formula  space group  case  theory  remark  result
Co4 Pt5 Zn1(110) surface  P4/mmm  5.7 Å film  WC  doubtful: it includes the strain energy of another functional's geometry  surface energy 2.62 J/m²
Ba4 Cl4 Si1(110) surface  C2/m  13.2 Å film  MS1  -  E_vac − E_CBM 1.70 eV